Calculated properties

* CsRbSe2 [Pmc2_1, No. 26], keeping the CsRbTe2 lattice: DD-RSH-CAM calculated smallest direct gap 3.506 eV
* wurtzite beryllia, under uniaxial strain of +3.6% in the [1-100] direction: r²SCAN mean transverse strain -0.628 %
* HfNbTa2C4 [P2/m, No. 10]: GGA-PBEsol phonon-limited resistivity at 300 K 19.0 μΩ cm
* Sc2InAlN4 [R-3m, No. 166], biaxially strained by -1.5% in the (0001) plane: r²SCAN lattice constant a 3.108 Å, lattice constant c 30.76 Å, density 5.571 g/cm³, mean distance to the nearest neighbour 2.181 Å, shortest distance from N to its first shell of neighbours 2.117 Å, longest distance from N to its first shell of neighbours 2.276 Å